PBEsol on HSE06 geometries run on zinc-blende SiGe [F-43m], C on Si's site next to a vacancy of Si, an ordered alloy, charge +1, spin 1/2, about Cs symmetry, nucleus: Ge with 3 Si at 2.40 to 2.43 Å, 4.16 Å from the atom with the most spin (remark: sensitive to the k-mesh; the isotropic part lacks core polarization) finished: isotropic ⁷³Ge hyperfine coupling a = -60.0 MHz, axial ⁷³Ge hyperfine coupling b (A∥ = a + 2b) = -6.28 MHz